Pd5MgSrP2 in P4/mmm
functional: r2SCAN
absorption of a small sphere in water (400 to 700 nm): 20 μm²/μm³
absorption of a small sphere in water (700 to 1350 nm): 4.6 μm²/μm³

Rh6SrSi3As in P-6m2
functional: r2SCAN
unscreened plasma energy of free electrons: 3.34 eV
lowest plasmon: 18.58 eV
sunlight absorbed by an opaque piece: 47 %
daylight through a 10 nm film: 21 %
width of hyperbolic range: 0.00 eV
mean interband ε2 from 800 to 2500 nm: 27

Y3PdZn2 in P-3m1
functional: r2SCAN
formation energy: -0.6 eV per atom

Ga4Ca3 in Immm
functional: r2SCAN
remark: metallic, and in good metals electrons carry most of the heat
bulk over shear modulus: 1.85
longitudinal sound speed: 4.20 km/s
transverse sound speed: 2.35 km/s
mean sound speed: 2.62 km/s
Debye temperature: 268 K
minimum lattice thermal conductivity: 0.58 W/(m K)

Y3IrGa3 in C2/m
functional: r2SCAN
colour CIELAB (L*): 73
colour CIELAB (a*): -1
colour CIELAB (b*): 3
colour CIELAB (C*): 3

Ga2AuPdSr in P4/nmm
functional: r2SCAN
unscreened plasma energy of free electrons: 4.90 eV
least unscreened plasma energy over polarisations: 3.50 eV
lowest plasmon: 12.35 eV
plasmonic quality −ε1/ε2 at 633 nm: 0.93
sunlight absorbed by an opaque piece: 30 %
daylight through a 10 nm film: 33 %

UNi2Ru in P4/mmm
functional: r2SCAN
electrons per atom (filled shells, U 6d): 3.4
band centre from the Fermi level (filled shells, U 6d): -3.82 eV
electrons per atom (filled shells, U 5f): 2.9
band centre from the Fermi level (filled shells, U 5f): -2.12 eV
electrons per atom (filled shells, Ni 3d): 8.8
band centre from the Fermi level (filled shells, Ni 3d): -2.40 eV

V6C2N in P-3m1
functional: r2SCAN
colour CIELAB (L*): 80
colour CIELAB (a*): -1
colour CIELAB (b*): 1
colour CIELAB (C*): 1